## MoSiC₂ [R3m, rhombohedral]
DFT (r2SCAN) results
formation energy from the elements: 0.1 eV/atom

## dimagnesium silicate (Mg₂SiO₄) [Fddd, orthorhombic]
DFT (r2SCAN) results
calculated smallest direct gap: 4.63 eV
experimental value: Mg2SiO4 (forsterite, Pnma): band gap = 8.8 eV (298 K, approximate value)

## NbAgSrO₄ [P3, trigonal]
DFT (r2SCAN) results
formation energy from the elements: -2.5 eV/atom

## WTa₂C₃ [P-3m1, trigonal]
DFT (r2SCAN) results
formation energy from the elements: -0.4 eV/atom

## BaSrBr4 [P21/m]
DFT (r2SCAN) results
volume: 33 Å³/atom

## VFeMnF₆ [C2, monoclinic]
r²SCAN+U results
formation energy from the elements: -2.8 eV/atom

## Co₃Fe [P-6m2, hexagonal]
OFR2 results
net magnetization: 1.8 μB per atom

## MnCaBa₂Se₄ [P2/m, monoclinic]
DFT (r2SCAN) results
formation energy from the elements: -1.9 eV/atom

## MoIn₂O₃ [P-1, triclinic]
DFT (r2SCAN) results
remark: the magnetic order is undecided
net magnetization: 0.0 μB per atom

## BaNi3Ir2O12 [P-3]
DFT (r2SCAN) results
net magnetization: 0.0 μB per atom

## LaIrO3 [Pnma]
hybrid DFT (HSE06) results
formation energy from the elements: -2.1 eV/atom

## cesium metatitanate (Cs₂TiO₃) [Cmcm, orthorhombic]
r²SCAN+U results
net magnetization: 0.0 μB per atom